First-principles data

Task: estimate the optB88-vdW on rev-vdW-DF2 geometries result for an ordered monolayer of the silanetriol C11H26O3Si (O-H* + R-Si(OH)3 → O-Si(OH)2R* + H2O, R = undecyl) on fully OH-capped 4H-SiC(0001) surface, one OH per topmost Si (remark: not checked against measurements; on the hexagonally stacked one of this polytype's two terraces; the silanes aren't cross-linked; a small difference, which magnifies errors).
Answer: differential reaction energy per molecule from 3.49 to 4.07 molecules/nm² (negative = favorable) -1.8 eV and differential reaction energy per molecule from 4.07 to 4.88 molecules/nm² (negative = favorable) 1.8 eV

Task: estimate the hybrid DFT (HSE06) result for (Sc, P)-codoped t-Hf<sub>0.5</sub>Zr<sub>0.5</sub>O<sub>2</sub> (P42/nmc) with dopants on 6.25% and 6.25% of cation sites, respectively (cell and ions relaxed to zero stress, single Hf<sub>14</sub>Zr<sub>14</sub>Sc<sub>2</sub>P<sub>2</sub>O<sub>64</sub> SQS cell) (remark: the same calculation in r2SCAN+rVV10 missed its lab check; the tetragonal cell is distorted, and is tetragonal only on average; the cell is held, and may deform if free; linear only in small fields).
Answer: mean static dielectric constant at fixed strain 28.1, smallest eigenvalue of the static ε<sub>r</sub> tensor at zero strain change 21.5, median principal value of the static relative permittivity tensor, constant strain 29.4 and highest principal component of the static clamped-strain permittivity 33.5